## monoclinic PdZr2 in C2/m
r2SCAN results
mean bond length between the Pd site and its 12 nearest neighbours: 3.046 Å

## Au2Pd2In in C2/m
r2SCAN results
mean bond length between the Pd site and its 12 nearest neighbours: 2.881 Å